DFT results

Compound  Case  Theory  Remark  Shift of the vacuum level from the unmodified surface, relative to the potential deep in the slab [eV]
rearranged clean β-Si3N4(0001) following N → 3 F substitution at 1.3 sites/nm²  A = 1.50 nm² per surface cell  RPBE//r2SCAN+rVV10  a rebuilt layer, which a real surface needn't reach  0.51
hydroxylated monoclinic HfO2(001), with 7.6 bridging OH per nm², after replacing 1.9 OH per nm² by Br  1.05 nm² cell  HSE06//r2SCAN+rVV10  -  0.50
H-terminated Si(110) (one H per top Si atom) with 1.6 HF per nm² adsorbed  A = 1.25 nm² per surface cell  rev-vdW-DF2//r2SCAN+rVV10  a rebuilt layer, which a real surface needn't reach; r2SCAN+rVV10 missed its lab check on level shifts  0.36
initially clean, siloxane-terminated α-quartz SiO2(0001) with 2.8 O/nm² replaced by Cl (2 Cl per O)  A = 1.44 nm² per surface cell  HSE06//r2SCAN+rVV10  a rebuilt layer, which a real surface needn't reach  0.04
AlN(10-10), with one OH on each top Al and one H on each top N, after replacing 1.1 OH per nm² by Cl  A = 0.93 nm² per surface cell  RPBE//r2SCAN+rVV10  the starting surface has a lower form  0.33